First-principles data

Q: What does HSE06 give for Mg4O5Zn in No. 160?
A: The density ρ is 3.390 g cm⁻³, the mean NN distance is 1.973 angstrom, the a is 3.229 angstrom, the lattice parameter c is 39.47 angstrom and the mean bond length between the O site and its 4 nearest neighbours is 1.976 angstrom.

Task: estimate the HSE06 result for OSe2Sr3 in No. 164.
Answer: density ρ 4.701 g cm⁻³, mean NN distance 2.910 angstrom, a 4.148 angstrom, lattice parameter c 10.36 angstrom and mean bond length between the Se site and its 6 nearest neighbours 3.056 angstrom